DFT results

The (0001) face of Cu2HfP2 (P-3m1, no. 164) (12.1 Å thick layer) was studied in DFT-r2SCAN, where its work function Φ equals 4.44 eV. Within DFT-PBEsol, the (001) face of PdTh (Pnma, no. 62) (14.5 Å thick layer) is found to have a work function Φ of 3.16 eV. The (010) face of S2SeTi3 (Cm, no. 8) (9.8 Å thick layer) was studied in DFT-r2SCAN, where its work function Φ equals 3.61 eV. The (110) face of CoCuFe2 (Pmmm, no. 47) (4.0 Å thick layer) was studied in DFT (LDA), where its work function Φ equals 5.25 eV.